We ran RPBE//rev-vdW-DF2 on atomic Si adsorbed on Ru/Si-terminated CsCl-type RuSi(110) precovered with 14.4 Si per nm² (slab area 0.97 × 10⁻¹⁴ cm² per cell) (remark: the same calculation in rev-vdW-DF2 missed its lab check on clean surfaces; the surface itself rearranges; an adsorbed state may be short-lived) and found that its formation energy ΔEf with respect to gaseous SiH4 and H2 is 0.34 eV and its weakening of adsorption relative to the clean surface (positive if weaker) is 0.08 eV.
We ran RPBE//rev-vdW-DF2 on the Al(N(CH3)2)Cl surface species on NiAl(100) cut so that Al forms the outermost layer (remark: the same calculation in rev-vdW-DF2 missed its lab check) and found that its formation energy E_f with respect to solid aluminum and gaseous CH4, NH3, HCl and H2 is -0.39 eV.
We ran r²SCAN+rVV10//rev-vdW-DF2 on Ir(100) with adsorbed CCHCCH(O)CH2CH2CC (remark: the same calculation in rev-vdW-DF2 missed its lab check) and found that its formation energy (gas-phase references: CH4, H2O, H2) is 7.63 eV.
When CH3CHI on EtCp-precovered Ru(0001) (1.9 EtCp/nm²) (slab area 1.59 × 10⁻¹⁴ cm² per cell) is calculated with rev-vdW-DF2 (remark: this method missed its lab check on clean surfaces), the formation energy (gas-phase references: CH4, HI, H2) is 2.08 eV.